formula	symmetry	method	remark	result
SrMg9Ga2	I41/amd, no. 141	DFT (r2SCAN)	-	formation energy per atom -0.13 eV/atom
Tl2CuHgI6	C2/m	hybrid DFT (HSE06)	-	highest Cu on-site moment magnitude within atom-centered spheres 0.37 μB
RbPb2NpCl8	P2/m, no. 10	r2SCAN+U	-	magnetization 0.11 T
CrPd6Te2	I4mm	DFT (r2SCAN)	metallic, and in good metals electrons carry most of the heat	bulk-to-shear modulus ratio 3.30; longitudinal sound velocity 3.99 km/s; shear sound velocity 1.85 km/s; average acoustic velocity 2.09 km/s; θD 236 K; minimum lattice thermal conductivity 0.62 W/mK
Nd2B6O10(OH)4·H2O	C2/c	r2SCAN+rVV10	-	H–O nearest-neighbor distance 0.99 Å; B–O nearest-neighbor distance 1.36 Å; Nd–O nearest-neighbor distance 2.40 Å
YCrFe11	Imm2, no. 44	DFT (r2SCAN)	-	Drude plasma energy ħΩ_p 3.14 eV; rms electron group velocity at EF 3.44 ×10⁵ m/s; figure of merit ρ0λ 21.0 ×10⁻¹⁶ Ω m²; smallest principal plasma frequency 2.85 eV; largest principal value of ωp 3.39 eV; ρλ product along the best axis 18.9 ×10⁻¹⁶ Ω m²
Tl3BiSc2Te6	C2/m	r2SCAN+rVV10 shifted to the HSE06 gap	-	static index of refraction (electronic only) 3.62; high-frequency dielectric constant 13.1; index of refraction at 589 nm 5.20; long-wavelength Δn 0.093; birefringence at a wavelength of 589 nm 0.779; energy at which direct absorption first reaches 1 per micrometre 1.61 eV
Ni4Pt3	R3, no. 146	DFT (r2SCAN)	-	volume per atom 12.9 Å3/atom